{"compound": "MnNi5Pt4 (110) surface", "space_group": "P4/m", "system": "8.4 Å thick film", "method": "EV93", "net magnetic moment [μB/atom]": 0.89}
{"compound": "TaPd6Bi", "space_group": "P4/mmm", "system": "neutral Pd-on-Bi antisite, 32-atom cell, from the pure elements", "method": "optB88-vdW", "remark": "doubtful: it includes the strain energy of another functional's geometry", "formation energy [eV]": -1.24}